We ran r2SCAN on r2SCAN+rVV10 geometries on a surface Al atom (bonded to 3 O, and to C of the adsorbate; 0.7 Å above the adsorbate-free surface's top heavy atom) beside reacted SiMe3(OMe) (split into C3H9OSi (on Al and O) and CH3 (on Al)) on bare (0001) surface of α-Al2O3 (adsorbate coverage of 0.73 per nm²) (remark: other products may be lower) and found that its ground-state QTAIM charge of Al is 2.43 e and its Bader atomic charge q(Al) in the core-hole final state, hole charge counted is 2.77 e.
We ran r2SCAN on r2SCAN+rVV10 geometries on a surface Al atom (bonded to 6 Ru and 3 Al, and to Ti of the adsorbate; level with the adsorbate-free surface's top heavy atom) beside intact adsorbed Ti(NMe2)4 on pristine RuAl (110) facet (adsorbate coverage of 1.00 per nm²) and found that its ground-state QTAIM charge of Al is 1.73 e and its Bader atomic charge q(Al) in the core-hole final state, hole charge counted is 0.26 e.
When a surface Al atom (bonded to 6 Ni and Al, and to 2 F of the adsorbate; 0.3 Å above the adsorbate-free surface's top heavy atom) beside reacted SF4 (split into S (on Al and Ni), 2 × F (on Al and Ni) and 2 × F (on Al)) on pristine NiAl (110) facet (adsorbate coverage of 1.08 per nm²) is calculated with r2SCAN on r2SCAN+rVV10 geometries (remark: other products may be lower), the ground-state QTAIM charge of Al is 2.05 e and the Bader atomic charge q(Al) in the core-hole final state, hole charge counted is 1.13 e.
We ran DFT (r2SCAN) on substitutional Al on the Ni site in amorphous Ni60Nb40 (unweighted average over sites) (remark: a learned potential made the glass) and found that its Bader charge on the Al atom is 1.19 e, its Bader volume of Al is 8.7 Å^3, its atomic magnetic moment of Al is 0.0 μB and its distance from Al to its nearest neighbor is 2.31 angstrom.